Computed values

[DFT-PBEsol] Ru6IrAg in P4/mmm, neutral Ru-on-Ag antisite, 32-atom cell, from the pure elements: formation energy = -1.91 eV
[PET-OMat-S (machine-learned potential)] Sc2Co3Ga in P63/mmc (remark: doubtful: it relaxed to a cell whose proportions differ from the given one's by over 8%): bulk modulus = 125 GPa
[M06-SX] Ag2S2SiTe2Zn in Fmm2, no. 42: theoretical band gap = 0.76 eV
[DFT-r2SCAN] C3NTi3Zr in R3m, no. 160, neutral vacancy on the titanium sublattice (VTi) (site 3 of 3), cell size N_atoms = 32: mean outward shift of the defect site's first shell of neighbours = 0.094 Å, largest shift of a host atom = 0.113 Å
[DFT-PBEsol] AlCaIr2Nb in I-4m2, no. 119, (100) surface plane, d_slab = 4.1 Å: surface energy = 1.71 J/m²
[HISS] Al2FeMn in I-4m2, no. 119, (100) surface plane, d_slab = 7.2 Å: density of states within about 0.2 eV of the Fermi level = 0.274 states/eV per atom, spin polarisation near the Fermi level = 14.47 %, largest spin moment on one atom = 4.166 μB
[DFT-HSE06] Cr2V3W6 in C2/m, no. 12 (remark: doubtful: it includes the strain energy of another functional's geometry): formation energy = 0.14 eV per atom
[DFT-PBEsol] PdYZn in P31m, no. 157: density of states within about 0.4 eV of the Fermi level = 0.644 states/eV per atom
[DFT-PBEsol] BaBi2CaZn in Cmc21, no. 36: lowest optical phonon at the zone centre (negative if imaginary) = 39.88 cm⁻¹
[HISS] AgCl4F2FrSn in C2, no. 5 (remark: doubtful: the cell and its end members may not have kept one structure): energy of mixing from FrAgSnF6 and FrAgSnCl6 in the P312 structure = -15.31 meV/atom
[DFT-PBEsol] PtTi3 in Pm-3n, no. 223, cadmium-on-titanium substitution (CdTi), doped with 16.7% cadmium: density of states within about 0.4 eV of the Fermi level = 1.102 states/eV per atom
[DFT-r2SCAN] In3N7Sc4 in Imm2, no. 44, oxygen-on-nitrogen substitution (ON) (site 3 of 7), 1 in every 14 substituted: lattice constant a = 3.235 Å, lattice constant b = 4.569 Å, lattice constant c = 22.59 Å, mean distance from the doped site to its 6 nearest neighbours = 2.326 Å, change in volume per atom = -0.061 %
[DFT-r2SCAN] AuGaTiZn in Pmmm, no. 47, magnesium-on-zinc substitution (MgZn), 1 in every 8 substituted: density of states within about 0.4 eV of the Fermi level = 0.562 states/eV per atom
[DFT-PBEsol] Ba2BiNbO6 in C2/c, no. 15, strontium-on-barium substitution (SrBa) (site 2 of 2), 1 in every 8 substituted: lattice constant a = 8.450 Å, lattice constant b = 8.587 Å, lattice constant c = 8.494 Å, mean distance from the doped site to its 8 nearest neighbours = 2.824 Å, change in volume per atom = -0.428 %
[SOGGA] hexagonal perovskite Ba5O15Ta4, sodium-on-tantalum substitution (NaTa) (3-fold site), 1 in every 4 substituted: net spin moment of the cell = 4.004 μB, largest spin moment on one atom = 0.901 μB
[MEAM (force field)] CoMn2 in I41/amd, no. 141, (001) surface plane, d_slab = 20.8 Å (remark: not the ground state): surface energy = 1.81 J/m²
[EAM (force field)] Al3NiTa2 in P63/mmc, no. 194, (10-10) surface plane, d_slab = 13.2 Å: surface energy = 1.42 J/m²
[DFT-HSE06] Cu4In3AlO8 in C2/m, neutral O interstitial, 32-atom cell (remark: doubtful): theoretical widest gap near the Fermi level = 0.840 eV
[rev-vdW-DF2] Bi5S7SbTe2 in Cm, no. 8: electron effective mass = 0.14 electron masses
[HSE12s] I2Se2Zr, hafnium-on-zirconium substitution (HfZr) in a sheet, doped with 16.7% hafnium: electron affinity = 4.27 eV
[r2SCAN+D3(BJ)] Hf2S3Se3V in P1, no. 1, neutral vacancy on the selenium sublattice (v_Se) (site 2 of 3), relative to the pure elements, supercell of 36 atoms (remark: doubtful: it includes the strain energy of another functional's geometry): formation energy = 0.62 eV
[MACE-MPA-0 (machine-learned potential)] In2ScAg2Pd in I4/mmm (remark: doubtful: it relaxed to a cell whose proportions differ from the given one's by over 8%): transverse speed of sound in a polycrystal = 1.491 km/s, elastic Debye temperature = 185.3 K
[DFT-r2SCAN] BiGaO3 in P21/c, no. 14, (001) surface plane, d_slab = 11.3 Å: surface energy = 0.47 J/m²
[DFT-r2SCAN] Y4Co3NiSn2 in Cm: volume = 20.6 Å³ per atom
[DFT-HSE06] Cs2I6KNa3 in Cm, no. 8: theoretical band gap = 4.53 eV
[DSH] karrooite (magnesium dititanate): theoretical widest gap near the Fermi level = 5.985 eV, theoretical gap between filled and empty levels = 5.985 eV; vs expt.: band gap 3.6 eV (298 K)
[r2SCAN+rVV10] AgNCO in Cmcm, Sc substituting for Ag, 8.33% Sc: lattice constant b = 10.78 Å, lattice constant c = 6.138 Å, mean distance from the doped site to its 2 nearest neighbours = 2.178 Å
[DFT-r2SCAN] CMoN2Nb3 in Immm, no. 71, (100) surface plane, d_slab = 4.4 Å: work function = 3.29 eV
[DFT-HSE06] MoN3Y in Pmc21, no. 26, (110) surface plane, d_slab = 12.1 Å: theoretical band gap = 2.29 eV
[DFT-r2SCAN] F6LiPdRb in P312, no. 149, (11-20) surface plane, d_slab = 10.5 Å: theoretical smallest direct gap = 0.206 eV
[DFT-PBEsol] gamma-magnesium orthogermanate, lead-on-germanium substitution (PbGe), 1 in every 8 substituted: substitution energy = 3.17 eV
[HSE12] Pt5Ta in Cmmm, no. 65: density of states within about 0.2 eV of the Fermi level = 0.492 states/eV per atom